Simulation summary

According to PET-OMAD-S+D3(BJ) (machine-learned potential), a sheet of In2SeS (space group Imm2) (1 layer) has a heat of formation of -0.41 eV/atom.

At the PBEsol level, Y4Sc3 (space group I4/mmm, no. 139) shows a heat of formation of 0.06 eV/atom.

At the PET-MAD-S 1.6 (machine-learned potential) level, NbW2 (space group Cmmm, no. 65) shows a heat of formation of -0.04 eV/atom.

According to r2SCAN, Ra4TeSH4 (space group Cmmm, no. 65) has a heat of formation of -1.12 eV/atom.

According to r2SCAN, Cu4Ag2PdIn3Sn2 (space group Pm, no. 6) has a heat of formation of 0.02 eV/atom.

According to r2SCAN+D3(BJ)-ATM, ordered Mg0.125Zn0.875Se0.125Te0.875 (space group Pmm2, no. 25) has a heat of formation of -0.64 eV/atom.

According to LDA, Nb2W5C2N5 (space group P-6m2, no. 187) (remark: doubtful: it includes the strain energy of another functional's geometry) has a heat of formation of -0.80 eV/atom.

According to HSE06, TiSb4 (space group Cmmm) has a heat of formation of -0.07 eV/atom.

At the PET-OMAD-S (machine-learned potential) level, TiCu2Al4 (space group R3m, no. 160) shows a heat of formation of -0.09 eV/atom.

At the r2SCAN level, A15 Zr3Au shows a heat of formation of -0.38 eV/atom.

According to BEEF-vdW, Cu3AsTe4 (space group Pmn21, no. 31) (remark: doubtful: it includes the strain energy of another functional's geometry) has a heat of formation of -0.01 eV/atom.

At the LDA level, Y2Cu8AlGa3 (space group P-4m2) (remark: doubtful: it includes the strain energy of another functional's geometry) shows a heat of formation of -0.32 eV/atom.

According to SevenNet-l3i5 (machine-learned potential), ordered NaInAs0.25P0.75 (space group P1, no. 1) has a heat of formation of -0.34 eV/atom.

According to LDA, ordered Mg0.375Cd0.125Zn0.5O (space group C2, no. 5) (remark: doubtful: it includes the strain energy of another functional's geometry) has a heat of formation of -2.05 eV/atom.

At the mBEEF level, MoVTe4 (space group Cm, no. 8) (remark: doubtful: it includes the strain energy of another functional's geometry) shows a heat of formation of -0.30 eV/atom.

According to PBEsol, HfMoO5 (space group Pm, no. 6) has a heat of formation of -2.55 eV/atom.